Relaxed structures from a DFT study of CH3CH(CH3)OH adsorbed on Mo(110) precovered with 5.3 I per nm²

They can include metastable forms and reference structures, such as a clean host or a free molecule. Learned potentials proposed many of the starting structures, and made any amorphous part.

A slab (C3H8I6Mo64O), relaxed in rev-vdW-DF2 with the first 32 atoms held:
82
Lattice="10.9074 0 0 -3.6358 10.2836 0 0 0 27.5" pbc="T T F"
Mo 0 0 6
Mo 2.727 0 6
Mo 5.454 0 6
Mo 8.181 0 6
Mo -0.909 2.571 6
Mo 1.818 2.571 6
Mo 4.545 2.571 6
Mo 7.272 2.571 6
Mo -1.818 5.142 6
Mo 0.909 5.142 6
Mo 3.636 5.142 6
Mo 6.363 5.142 6
Mo -2.727 7.713 6
Mo 0 7.713 6
Mo 2.727 7.713 6
Mo 5.454 7.713 6
Mo 0.909 1.285 8.226
Mo 3.636 1.285 8.226
Mo 6.363 1.285 8.226
Mo 9.089 1.285 8.226
Mo 0 3.856 8.226
Mo 2.727 3.856 8.226
Mo 5.454 3.856 8.226
Mo 8.181 3.856 8.226
Mo -0.909 6.427 8.226
Mo 1.818 6.427 8.226
Mo 4.545 6.427 8.226
Mo 7.272 6.427 8.226
Mo -1.818 8.998 8.226
Mo 0.909 8.998 8.226
Mo 3.636 8.998 8.226
Mo 6.363 8.998 8.226
Mo 2.735 0.005 10.448
Mo 4.532 2.567 10.449
Mo 9.076 5.138 10.434
Mo 5.467 7.714 10.439
Mo 4.536 10.28 10.441
Mo 0.009 0.003 10.476
Mo 5.446 0.023 10.455
Mo -0.908 2.567 10.46
Mo 1.827 2.55 10.461
Mo 7.267 2.572 10.464
Mo 3.633 5.144 10.473
Mo 6.36 5.139 10.475
Mo 0.92 5.153 10.461
Mo -2.726 7.719 10.483
Mo 0 7.71 10.461
Mo 2.719 7.699 10.456
Mo 0.868 8.999 12.527
Mo 0.995 1.23 12.612
Mo 6.327 1.335 12.576
Mo 2.788 3.84 12.584
Mo -0.039 3.868 12.611
Mo 8.226 3.856 12.589
Mo -0.88 6.381 12.58
Mo 4.504 6.464 12.586
Mo 3.679 8.994 12.615
Mo 6.302 9.017 12.582
Mo 9.088 1.291 12.674
Mo 5.503 3.862 12.669
Mo 1.803 6.435 12.734
Mo 7.27 6.424 12.703
Mo -1.856 8.982 12.698
Mo 3.608 1.316 12.757
I -0.214 2.256 14.939
I 3.314 5.375 14.94
I 0.217 7.59 14.911
I 7.301 0.217 15.023
O 3.898 1.094 14.994
I 7.105 4.467 15.031
I 7.354 8.335 15.02
H 4.81 0.77 15.179
H 2.592 2.394 15.858
C 3.312 1.646 16.223
H 1.859 0.046 16.325
H 4.92 3.084 16.478
C 2.594 0.54 16.973
C 4.389 2.316 17.055
H -0.324 10.07 17.335
H 5.123 1.577 17.416
H 2.064 0.959 17.843
H 3.932 2.795 17.935

A slab (C3H8I6Mo64O), relaxed in rev-vdW-DF2 with the first 32 atoms held:
82
Lattice="10.9074 0 0 -3.6358 10.2836 0 0 0 27.5" pbc="T T F"
Mo 0 0 6
Mo 2.727 0 6
Mo 5.454 0 6
Mo 8.181 0 6
Mo -0.909 2.571 6
Mo 1.818 2.571 6
Mo 4.545 2.571 6
Mo 7.272 2.571 6
Mo -1.818 5.142 6
Mo 0.909 5.142 6
Mo 3.636 5.142 6
Mo 6.363 5.142 6
Mo -2.727 7.713 6
Mo 0 7.713 6
Mo 2.727 7.713 6
Mo 5.454 7.713 6
Mo 0.909 1.285 8.226
Mo 3.636 1.285 8.226
Mo 6.363 1.285 8.226
Mo 9.089 1.285 8.226
Mo 0 3.856 8.226
Mo 2.727 3.856 8.226
Mo 5.454 3.856 8.226
Mo 8.181 3.856 8.226
Mo -0.909 6.427 8.226
Mo 1.818 6.427 8.226
Mo 4.545 6.427 8.226
Mo 7.272 6.427 8.226
Mo -1.818 8.998 8.226
Mo 0.909 8.998 8.226
Mo 3.636 8.998 8.226
Mo 6.363 8.998 8.226
Mo 10 2.563 10.445
Mo 3.639 5.156 10.427
Mo -2.725 7.719 10.446
Mo -0.001 7.699 10.432
Mo 2.737 0.013 10.455
Mo 5.45 0 10.468
Mo 8.182 0.014 10.451
Mo 10.883 0.003 10.457
Mo 1.817 2.571 10.465
Mo 4.534 2.558 10.455
Mo 7.296 2.568 10.464
Mo 0.908 5.142 10.485
Mo 6.361 5.136 10.456
Mo 9.086 5.134 10.483
Mo 2.731 7.715 10.473
Mo 5.457 7.715 10.475
Mo 6.372 1.237 12.559
Mo 0.875 1.336 12.551
Mo 2.783 3.847 12.571
Mo 8.27 3.791 12.605
Mo 5.429 3.893 12.603
Mo 4.547 6.398 12.609
Mo -0.93 6.466 12.597
Mo -1.796 8.963 12.599
Mo 0.862 9.011 12.581
Mo 6.292 9.032 12.579
Mo 3.63 1.289 12.726
Mo -0.002 3.901 12.704
Mo 1.816 6.422 12.677
Mo 7.271 6.431 12.702
Mo 3.635 8.944 12.67
Mo 9.076 1.28 12.762
I 5.118 0.187 14.932
I 2.089 2.435 14.904
I 6.893 4.561 14.923
I 7.674 8.329 14.934
O 8.945 0.974 15
H 8.603 0.065 15.147
I 0.058 5.671 15.051
I 3.702 7.326 15.093
H 9.485 2.665 15.977
C 9.173 1.653 16.283
H 0.274 0.835 16.462
H 7.064 2.149 16.503
C 10.274 0.955 17.064
C 7.88 1.697 17.079
H 7.578 0.68 17.377
H 6.305 10.243 17.398
H -0.384 1.547 17.958
H 8.029 2.288 17.995

A slab (C3H8I6Mo64O), relaxed in rev-vdW-DF2 with the first 32 atoms held:
82
Lattice="10.9074 0 0 -3.6358 10.2836 0 0 0 27.5" pbc="T T F"
Mo 0 0 6
Mo 2.727 0 6
Mo 5.454 0 6
Mo 8.181 0 6
Mo -0.909 2.571 6
Mo 1.818 2.571 6
Mo 4.545 2.571 6
Mo 7.272 2.571 6
Mo -1.818 5.142 6
Mo 0.909 5.142 6
Mo 3.636 5.142 6
Mo 6.363 5.142 6
Mo -2.727 7.713 6
Mo 0 7.713 6
Mo 2.727 7.713 6
Mo 5.454 7.713 6
Mo 0.909 1.285 8.226
Mo 3.636 1.285 8.226
Mo 6.363 1.285 8.226
Mo 9.089 1.285 8.226
Mo 0 3.856 8.226
Mo 2.727 3.856 8.226
Mo 5.454 3.856 8.226
Mo 8.181 3.856 8.226
Mo -0.909 6.427 8.226
Mo 1.818 6.427 8.226
Mo 4.545 6.427 8.226
Mo 7.272 6.427 8.226
Mo -1.818 8.998 8.226
Mo 0.909 8.998 8.226
Mo 3.636 8.998 8.226
Mo 6.363 8.998 8.226
Mo 5.464 0.008 10.438
Mo 1.813 2.556 10.448
Mo 7.275 2.553 10.45
Mo 6.367 5.154 10.448
Mo 2.717 7.705 10.44
Mo 8.18 -0.001 10.471
Mo 10.901 0.001 10.49
Mo 4.543 2.571 10.465
Mo 9.994 2.575 10.47
Mo -1.815 5.135 10.468
Mo 3.636 5.142 10.464
Mo 0.905 5.159 10.451
Mo -2.719 7.711 10.488
Mo 0.001 7.712 10.471
Mo 5.465 7.721 10.453
Mo -0.921 10.275 10.455
Mo 3.607 1.348 12.617
Mo 6.406 1.264 12.637
Mo 5.468 3.811 12.601
Mo -0.003 3.857 12.614
Mo 2.712 3.899 12.6
Mo 8.183 3.854 12.617
Mo 1.775 6.446 12.64
Mo 4.57 6.365 12.613
Mo 0.971 8.983 12.59
Mo 3.576 9.015 12.595
Mo 1.018 1.244 12.661
Mo 9.046 1.349 12.702
Mo -0.87 6.361 12.702
Mo 7.161 6.468 12.656
Mo 6.436 8.934 12.671
Mo -1.887 9.06 12.674
I -0.349 8.305 14.935
I 5.091 2.112 14.961
I -0.039 2.359 14.991
I 8.188 5.36 14.987
I 3.097 5.586 14.957
I 4.919 9.638 14.95
H 7.722 8.774 16.031
H 1.859 0.411 16.879
O 7.622 8.422 16.937
H 6.757 10.216 17.552
C 1.616 0.014 17.877
C -3.336 9.527 17.858
H -1.198 9.639 18.197
H 1.557 0.866 18.573
H 6.274 8.387 19.161
C 7.227 8.931 19.212
H -2.896 8.225 19.522
H 7.143 9.719 19.973

A slab (C3H8I6Mo64O), relaxed in rev-vdW-DF2 with the first 32 atoms held:
82
Lattice="10.9074 0 0 -3.6358 10.2836 0 0 0 27.5" pbc="T T F"
Mo 0 0 6
Mo 2.727 0 6
Mo 5.454 0 6
Mo 8.181 0 6
Mo -0.909 2.571 6
Mo 1.818 2.571 6
Mo 4.545 2.571 6
Mo 7.272 2.571 6
Mo -1.818 5.142 6
Mo 0.909 5.142 6
Mo 3.636 5.142 6
Mo 6.363 5.142 6
Mo -2.727 7.713 6
Mo 0 7.713 6
Mo 2.727 7.713 6
Mo 5.454 7.713 6
Mo 0.909 1.285 8.226
Mo 3.636 1.285 8.226
Mo 6.363 1.285 8.226
Mo 9.089 1.285 8.226
Mo 0 3.856 8.226
Mo 2.727 3.856 8.226
Mo 5.454 3.856 8.226
Mo 8.181 3.856 8.226
Mo -0.909 6.427 8.226
Mo 1.818 6.427 8.226
Mo 4.545 6.427 8.226
Mo 7.272 6.427 8.226
Mo -1.818 8.998 8.226
Mo 0.909 8.998 8.226
Mo 3.636 8.998 8.226
Mo 6.363 8.998 8.226
Mo 5.453 0.011 10.436
Mo -0.901 2.573 10.447
Mo 9.076 5.135 10.433
Mo 0.919 5.156 10.439
Mo -0.903 10.277 10.414
Mo 10.905 0 10.482
Mo 1.823 2.572 10.472
Mo 4.543 2.568 10.463
Mo 7.268 2.569 10.478
Mo 3.65 5.137 10.495
Mo 6.352 5.155 10.494
Mo -2.731 7.728 10.462
Mo -0.01 7.723 10.457
Mo 2.734 7.691 10.471
Mo 5.443 7.701 10.461
Mo 4.547 10.278 10.459
Mo 0.965 1.247 12.57
Mo 3.675 1.246 12.622
Mo 6.343 1.295 12.6
Mo 8.22 3.825 12.572
Mo -0.015 3.874 12.618
Mo 2.673 3.906 12.621
Mo -0.903 6.414 12.562
Mo 1.863 6.392 12.632
Mo 7.249 6.435 12.625
Mo 0.843 9.035 12.576
Mo 3.685 9.004 12.584
Mo 6.352 8.989 12.638
Mo 9.091 1.288 12.722
Mo 5.438 3.857 12.726
Mo -1.846 8.995 12.667
Mo 4.499 6.47 12.773
I -0.173 2.339 14.937
I 0.428 7.397 14.877
I 7.384 0.264 15.007
I 3.794 2.756 14.958
I 7.251 4.729 14.969
O 4.323 6.775 15.094
I 7.658 8.791 15.124
H 4.258 7.749 15.202
H 4.805 5.158 16.227
H 2.308 5.353 16.192
C 4.324 6.127 16.415
C 2.916 5.894 16.928
H 6.198 7.039 17.03
H 2.42 6.845 17.173
C 5.163 6.941 17.381
H 4.738 7.951 17.512
H 2.965 5.289 17.847
H 5.172 6.453 18.367
